r²SCAN+rVV10 run on Si(110), with one H on each top Si atom, reaction BuSH → SBu* + H* (by S-H scission, opening one of the surface's Si-Si bonds; BuSH = butanethiol), 1.25 nm² cell finished: length of the new H-Si bond in the product = 1.49 Å, length of the new S-Si bond in the product = 2.14 Å
HSE06 run on oxygen interstitial defect in a-Ga-Zn-O, Ga/Zn = 1/5, site geometry at q = 0: peroxide, O(1)–Zn 2.03, 2.04 Å, O(2)–Zn 1.90, 2.16 Å, EF = EC, ½O2 reference (remark: a learned potential made the glass; not checked against measurements, and a related check on crystals missed; one site in one model) finished: formation energy (charge 0) = 0.90 eV, formation energy (charge -2) = -1.85 eV
r²SCAN+rVV10//rev-vdW-DF2 run on CCCHCHCCO adsorbate on Mo(111) (remark: the same calculation in rev-vdW-DF2 missed its lab check) finished: formation energy (against CH4(g), H2O(g) and H2(g)) = 5.16 eV
rev-vdW-DF2 run on Ta((CH3)3CN)(N(CH3)2)3(NH2) adsorbed on N-terminated ε-TaN(10-11) (remark: this method missed its lab check) finished: formation energy (against Ta(s), CH4(g), NH3(g) and H2(g)) = 2.89 eV
r2SCAN run on wurtzite GaN (P63mc), interstitial H next to interstitial H, charge 0, C3v symmetry, local vibrational mode: the 2nd highest of 3, mainly a rattling of the whole H2 molecule, 2-fold degenerate finished: harmonic wavenumber = 1174 cm-1, harmonic wavenumber (from the fewer displacements used to compare functionals) = 1177 cm-1, harmonic wavenumber (D in place of H at both of the defect's H) = 857 cm-1
rev-vdW-DF2 run on SiF3* → SiF2* + F* step on the Si-terminated IrSi(011) slab (axes b < a < c) (remark: this method missed its lab check) finished: activation barrier from the adsorbed reactant = 0.18 eV
r²SCAN + harmonic transition-state theory run on V_O near the a-HfO2/a-Al2O3 interface, 0.1 Å into the amorphous Al2O3 from interface 1, total charge 0, reaction: the O vacancy + H2 → 2 H on its cations (remark: one path at one site in one model; more than one step, with one saddle converged; a lower spin state wasn't relaxed; only H's modes are counted, with one too many at the saddle; no tunnelling; not checked against measurements) finished: kinetic isotope effect on the forward rate, hydrogen over deuterium (at 125 °C) = 1.2, kinetic isotope effect on the forward rate, hydrogen over deuterium (at 400 °C) = 1.2, kinetic isotope effect on the reverse rate, hydrogen over deuterium (at 125 °C) = 1.0, kinetic isotope effect on the reverse rate, hydrogen over deuterium (at 400 °C) = 0.9
r²SCAN+rVV10 run on XeF2 adsorbed on bare TiN(111), ending in Ti, coverage 1.08 per nm², reacted: split into Xe (on Ti) and 2 × F (on Ti), 2 Xe-F bonds opened (remark: the slab's magnetism is unchecked; the slab's magnetism is probably much exaggerated) finished: nonlocal dispersion term of the adsorption energy = -0.28 eV